Computed values

[r2SCAN+rVV10//rev-vdW-DF2] reaction Ni(dmap)2(g) + 2 SiH(CH3)3(g) → Ni(s) + 2 Si(CH3)3(OCH(CH2N(CH3)2)(CH3))(g) + H2(g), dmap: 1-dimethylamino-2-propoxide (remark: this method missed its lab check, putting depositions too far uphill): ΔE_elec of reaction = -2.30 eV, ΔrG at 200 °C, pi = 1 bar for every gas = -2.44 eV, ΔrG at 300 °C, pi = 1 bar for every gas = -2.46 eV, ΔrG at 400 °C, pi = 1 bar for every gas = -2.49 eV
[r2SCAN] hexagonal titanium carbosilicide (Ti3SiC2) [P6_3/mmc, #194], manganese atom occupying a titanium lattice site, lowest-energy inequivalent site: partial charge on manganese from Bader analysis = 0.90 e, magnetic moment on the Mn atom = 2.74 μB, relaxation volume ΔV_rel = -3.6 Å³, nearest Mn–C separation = 2.05 Å, nearest Mn–Si separation = 2.62 Å
[transition-state theory with Eckart tunneling on ωB97M-V//ωB97X-D3(BJ)] the gas-phase oxidative addition RuCl2(CO)2 + H2O → RuH(OH)Cl2(CO)2 (remark: this method missed its lab check on rates; may be far slower at low pressure; the pair may be trapped as a complex): common logarithm of the limiting high-pressure reaction probability per collision at 100 °C = -22.1, common logarithm of the limiting high-pressure reaction probability per collision at 200 °C = -18.3, common logarithm of the limiting high-pressure reaction probability per collision at 300 °C = -15.9, common logarithm of the limiting high-pressure reaction probability per collision at 400 °C = -14.1
[HSE06] layer of (100)-oriented o-Hf0.5Zr0.5O2 with an amorphous SiO2 underlayer, O atom (bonded to 2 Hf at 2.07 to 2.32 Å and 2 Zr at 2.10 to 2.28 Å; 2.5 Å from the defect's centre; 5.4 Å into the orthorhombic Hf0.5Zr0.5O2 from the interface) at an O vacancy (charge 0; 4.5 Å into the orthorhombic Hf0.5Zr0.5O2 from the interface) in a stack (remark: one small model of the interface; the alloy is an ordered stand-in): ground-state intrinsic atomic orbital charge q_IAO of O = -0.77 e
[r2SCAN ΔSCF on r2SCAN+rVV10 geometries] AlN(10-10) with one OH adsorbed at each top-layer Al site and one H at each top-layer N site, W atom (in F6W; bonded to 6 F, and to O of the surface) of reacted WF6 (turned into F6OW (with O from the slab, on Al)), adsorbed at a surface density of 1.08 × 10¹⁴ per cm² (remark: not checked against measurements; the surface is metastable, as it has a lower form; other products may be lower; less sure for a transition metal in a compound): W 4f7/2 BE shift, initial-state part (reference: W bonded to 6 F in gas-phase WF6) = -2.13 eV
[B3LYP-D4/C-PCM] second saddle point on the aqueous HO2⁻ oxidation pathway of the Si-Si bond of Si(SiH3)(OH)2-SiH3, a silicon cluster model, 4 further explicit waters, etchant at 1 mol/L, multistep oxidation; at this point: Si-O forms, Si-Si breaks, O-O breaks and H transfer: length of the Si–Si bond to the leaving group = 2.490 Å, imaginary frequency magnitude = 411 cm-1
[HSE06] HfO2 [Pca21], C on O's site next to F on O's site, charge +2, spin 1/2, on the O site with 3 Hf at a mean 2.10 Å and the O site with 3 Hf at a mean 2.10 Å, about C1 symmetry, nucleus: O with 4 Hf at 2.12 to 2.23 Å, 4.61 Å from the atom with the most spin (remark: the electron may be partly the host's own): net p-electron spin within the atom's projector augmented-wave sphere = 0.007 electrons
[LAK on r2SCAN geometries] non-crystalline In–Ga–Zn oxide with [In]:[Ga]:[Zn] = 3:1:1, Ga atom (bonded to 4 O; 3.82 Å from the defect) (the lower in coupling of 2 such) at interstitial H (charge -1; as a hydroxyl; nearest metals Ga at 2.6 Å, Ga at 2.7 Å, In at 2.7 Å, In at 2.8 Å and In at 3.2 Å) (remark: such values missed their lab check; a learned potential made the glass; metals trap two of the electrons, and in HSE06 such forms are almost never as stable as charge +1; the sign means little, as η is near 1): ⁷¹Ga NMR quadrupolar coupling parameter C_Q = -22.3 MHz
[r2SCAN+rVV10] t-HfO2:Ba (P42/nmc) with 6.25% Ba on the cation sublattice and 3.12% charge-compensating V_O on the O sublattice, εxx = εyy = +2% referred to the polar phase's (111) plane, this phase's own lowest-energy orientation, one SQS realization, Hf30Ba2O62 (remark: not checked against measurements; the tetragonal cell is distorted, and is tetragonal only on average): orientationally averaged ε∞ = 4.63
[ωB97M-V//ωB97X-D3(BJ)] the gas-phase ligand exchange Al(CH3)2Cl + SiH(CH3)3 → AlH(CH3)Cl + Si(CH3)4 (remark: not checked against measurements): heat of reaction ΔH at 298 K = 1.5 kJ mol⁻¹, molar Gibbs energy change on reaction at 100 °C and a pressure of 1 bar = 7.9 kJ mol⁻¹, molar Gibbs energy change on reaction at 200 °C and a pressure of 1 bar = 9.2 kJ mol⁻¹, molar Gibbs energy change on reaction at 300 °C and a pressure of 1 bar = 10.3 kJ mol⁻¹, molar Gibbs energy change on reaction at 400 °C and a pressure of 1 bar = 11.3 kJ mol⁻¹
[r2SCAN] Ni diffusing along the (11-24)[1-100] STGB of hcp Ru (remark: this method missed its lab check): Em of the Ni–vacancy complex on Ru sites, ∥ [1-100] = 1.86 eV, Em of the Ni–vacancy complex on Ru sites, ∥ [22-4-3] = 1.62 eV, energy barrier for Ni interstitial or interstitialcy migration along [1-100] = 2.22 eV, energy barrier for Ni interstitial or interstitialcy migration along [22-4-3] = 1.90 eV
[rev-vdW-DF2] TiCl4 adsorbed on Al-terminated γ-TiAl(110) precovered with 6.6 C2H5 per nm², 1.37 nm² cell (remark: this method missed its lab check on clean surfaces; the surface itself rearranges; the program warned about an electronic state; an adsorbed state may be short-lived; may include a further rebuilding of the surface): Ead (negative = bound) = -0.56 eV